{"compound": "BaSr3SeTe3", "space_group": "Amm2", "system": "+1% biaxial strain in the (010) plane", "method": "mTASK", "remark": "doubtful", "electron band mass [m_0]": 0.39}